First-principles data

When interstitial H in amorphous In-Ga-Zn oxide (In:Ga:Zn = 2:1:3) (162-atom sample no. 4, Fermi level at the conduction band minimum, against ½H2) is calculated with DFT (r2SCAN) (remark: a learned potential made the glass; the activation energy is too high, to judge by measurements), the lowest formation energy plus long-range migration barrier (charge +1) is -0.18 eV. We ran r2SCAN+rVV10 on the band of the twist of SiH2 bonded to C and Si (mixed with the rock of CH3 bonded to Si; one mode per cell) at the reacting site after the step SiH3CH3(g) → SiH2CH3* + H* (at an adatom and the nearest rest atom (bare Si and bare Si)) on clean Si(111)-2×2 with adatoms (1.5 nm² cell) (remark: the product may have lower forms) and found that its harmonic wavenumber is 615 cm-1 and its harmonic wavenumber with D in place of H is 452 cm-1. We ran PBE0-D3(BJ) on r2SCAN+rVV10 geometries on the reaction Ta-N + H2O → Ta-OH + H-N of one molecule with one Ta-N bond in a-Ta$_3$N$_5$ (at one 2.06 Å bond picked for a low transition state, with the attacked Ta bonded to 6 N, and the leaving N to 3 Ta at angles of 103° and 119° to the bond) (remark: barely checked against measurements; a learned potential made the glass; other bonds change too; probably about 0.2 eV too low, to judge by coupled cluster on molecules; the search is unsure in glasses with a metal; the attacked bond doesn't fully break) and found that its transition-state energy (relative to the free gas and the empty glass) is -0.23 eV. We ran binary-encounter-Bethe (BEB) theory on Hartree-Fock orbitals with an ωB97M-V threshold on gaseous AsO2F (name: fluorodioxoarsenic) (remark: not checked against measurements) and found that its electron-impact ionization rate coefficient (Maxwellian electrons, kT = 2 eV) is 2.5e-17 m³/s, its electron-impact ionization rate coefficient (Maxwellian electrons, kT = 3 eV) is 3.6e-16 m³/s, its electron-impact ionization rate coefficient (Maxwellian electrons, kT = 5 eV) is 3.7e-15 m³/s and its electron-impact ionization rate coefficient (Maxwellian electrons, kT = 10 eV) is 2.7e-14 m³/s.